quartz (SiO2) [P3221, trigonal], Pt_Si, charge 0, spin 1, about C2 symmetry, nucleus: O with 2 Si at 1.61 to 1.62 Å, 4.22 Å from the atom with the most spin, mean of 2 alike by DD-PBE0 on HSE06 geometries => ¹⁷O isotropic hyperfine coupling constant -0.57 MHz, axial component of the ¹⁷O hyperfine tensor, (A∥ − A_iso)/2 -1.32 MHz, ¹⁷O quadrupole coupling constant -4.94 MHz, Voronoi spin population of the atom 0.013 electrons
alpha-Al2O3 [R-3c], N on O's site, charge 0, spin 1/2, about C2 symmetry, nucleus: O with 4 Al at 1.86 to 2.02 Å, 2.69 Å from the atom with the most spin, mean of 2 alike by r2SCAN on HSE06 geometries (remark: in a test radical the isotropic part was over 25% off the all-electron value) => ¹⁷O isotropic hyperfine coupling constant -16.3 MHz, axial component of the ¹⁷O hyperfine tensor, (A∥ − A_iso)/2 -7.40 MHz
m-ZrO2, N_i, charge 0, spin 1/2, about C1 symmetry, nucleus: O with 3 Zr at 2.05 to 2.17 Å, 2.52 Å from the atom with the most spin by DD-PBE0 on HSE06 geometries (remark: this charge is never the stable one) => ¹⁷O isotropic hyperfine coupling constant -13.5 MHz, axial component of the ¹⁷O hyperfine tensor, (A∥ − A_iso)/2 -8.32 MHz, ¹⁷O quadrupole coupling constant -0.78 MHz, Voronoi spin population of the atom 0.048 electrons
monoclinic HfO2 [P21/c, monoclinic], B_i, charge 0, spin 1/2, about C1 symmetry, nucleus: O with 3 Hf at 2.01 to 2.11 Å, 2.63 Å from the atom with the most spin by PBEsol on HSE06 geometries (remark: this charge is never the stable one) => ¹⁷O isotropic hyperfine coupling constant -12.3 MHz, axial component of the ¹⁷O hyperfine tensor, (A∥ − A_iso)/2 -3.08 MHz, ¹⁷O quadrupole coupling constant 0.69 MHz, Voronoi spin population of the atom 0.026 electrons
ZrHfO4 [Pc, monoclinic], C_O, polar orthorhombic phase, Hf and Zr in alternate (001) planes, charge +3, spin 1/2, on the O site with 2 Hf and 2 Zr at a mean 2.19 Å, about C1 symmetry, nucleus: O with 1 C at 1.39 Å, 2 Zr at 2.19 to 2.34 Å and 1 Hf at 2.25 Å, 1.39 Å from the atom with the most spin by r2SCAN on HSE06 geometries (remark: in a test radical the isotropic part was over 25% off the all-electron value) => ¹⁷O isotropic hyperfine coupling constant -18.4 MHz, axial component of the ¹⁷O hyperfine tensor, (A∥ − A_iso)/2 -13.1 MHz
hafnon (HfSiO4), V_O, charge +1, spin 1/2, about Cs symmetry, nucleus: O with 1 Si at 1.61 Å and 2 Hf at 2.13 to 2.29 Å, 1.61 Å from the atom with the most spin, mean of 2 alike by PBEsol on HSE06 geometries (remark: this charge is never the stable one) => ¹⁷O isotropic hyperfine coupling constant -26.2 MHz, axial component of the ¹⁷O hyperfine tensor, (A∥ − A_iso)/2 -8.96 MHz, ¹⁷O quadrupole coupling constant -2.88 MHz, Voronoi spin population of the atom 0.055 electrons
InGaZnO4 [P2/m], Sn on In's site next to a vacancy of Ga, Ga and Zn ordered in rows, charge -1, spin 1/2, on the In site with 6 O at a mean 2.19 Å, about C1 symmetry, nucleus: O with 2 Ga at 1.91 Å and 1 Zn at 1.99 Å, 2.59 Å from the atom with the most spin by HSE06 hybrid DFT => ¹⁷O isotropic hyperfine coupling constant -7.28 MHz, axial component of the ¹⁷O hyperfine tensor, (A∥ − A_iso)/2 -7.20 MHz, ¹⁷O quadrupole coupling constant 4.79 MHz, asymmetry of the EFG tensor 0.62, Voronoi spin population of the atom 0.037 electrons, s-projected spin magnetization within the atom's PAW sphere 0.001 electrons
Si2N2O [Cmc21, orthorhombic], (H_i + V_O) complex, charge -2, spin 1/2, about C1 symmetry, nucleus: O with 2 Si at 1.62 to 1.64 Å, 3.73 Å from the atom with the most spin by HSE06 hybrid DFT => ¹⁷O isotropic hyperfine coupling constant -7.40 MHz, axial component of the ¹⁷O hyperfine tensor, (A∥ − A_iso)/2 -2.18 MHz, ¹⁷O quadrupole coupling constant -4.98 MHz, asymmetry of the EFG tensor 0.16, Voronoi spin population of the atom 0.026 electrons, s-projected spin magnetization within the atom's PAW sphere 0.001 electrons
rutile TiO2 [P42/mnm], Ga on Ti's site, charge +1, spin 1, about Cs symmetry, nucleus: O with 3 Ti at 1.92 to 2.09 Å, 2.71 Å from the atom with the most spin, mean of 2 alike by PBEsol on HSE06 geometries => ¹⁷O isotropic hyperfine coupling constant -5.14 MHz, axial component of the ¹⁷O hyperfine tensor, (A∥ − A_iso)/2 3.63 MHz, ¹⁷O quadrupole coupling constant -1.46 MHz, Voronoi spin population of the atom 0.087 electrons
B4 ZnO, (V_Zn + Cu_Zn) complex, charge 0, spin 3/2, about C1 symmetry, nucleus: O with 1 Cu at 1.82 Å and 2 Zn at 1.95 Å, 1.82 Å from the atom with the most spin by r2SCAN on HSE06 geometries (remark: another electronic state than HSE06's; sensitive to the k-mesh; in a test radical the isotropic part was over 25% off the all-electron value) => ¹⁷O isotropic hyperfine coupling constant -18.1 MHz, axial component of the ¹⁷O hyperfine tensor, (A∥ − A_iso)/2 -14.0 MHz